Ga4Al2AsN3P2 [C2, No. 5]; PBEsol+D3(BJ) (remark: doubtful: it includes the strain energy of another functional's geometry); mixing enthalpy with respect to I-4m2 Ga2AlAs2P and I-4m2 Ga2AlN2P 77.99 meV per atom